Computed values

* TiTa (Cmmm), (100) surface, 4.6 Å film: r2SCAN mean nearest-neighbour (NN) spacing 2.601 Å, film thickness measured between the outermost atomic centers 2.478 Å, min. internuclear distance 2.591 Å
* CScSeY (No. 160), (11$\bar{2}$0) surface, 7.1 Å thick film: HSE06 mean nearest-neighbour (NN) spacing 2.287 Å, film thickness measured between the outermost atomic centers 6.536 Å, min. internuclear distance 2.131 Å